Crystal & Symmetry & System & Theory & Thermopower at 300 K for a doping level of 1e+18 cm⁻³ [μV K⁻¹] & Thermopower at 300 K for a doping level of 1e+19 cm⁻³ [μV K⁻¹] & Thermopower at 300 K for a doping level of 1e+20 cm⁻³ [μV K⁻¹] & Thermopower at 300 K for a doping level of 1e+21 cm⁻³ [μV K⁻¹] \\
\hline
Hf$_{2}$InPt$_{2}$Sb & I-42d & CB electrons & HSE06+SOC & -569 & -372 & -186 & -46 \\